Computed values

## amorphous In-Ga-Zn oxide (In:Ga:Zn = 2:2:1), In atom (bonded to 6 O at 2.09 to 2.30 Å), defect-free, quenched sample 8
LAK on r2SCAN geometries results
remark: such values missed their lab check, which had only other elements; a learned potential made the glass
C_Q(¹¹⁵In): -192 MHz

## Si(100)-(2×1), with one Cl on each dimer atom, etch step (*Si)SiCl3 + HCl(g) → *SiH + SiCl4(g) (HCl breaking the last Si-Si back bond; once the site has reacted with 2 Cl2), 1.18 nm² cell
r2SCAN+rVV10 results
remark: not checked against measurements; includes the strain of a crowded layer
E_ads of the reactant prior to reaction (more negative = stronger binding): -0.21 eV
reaction energy ΔE = E(separated products) − E(separated reactants): -2.99 eV